First-principles data

## YAgF2I2 in R3m, in the unit cell of NaYF2I2
PBE+D3(BJ) results
calculated band gap: 0.78 eV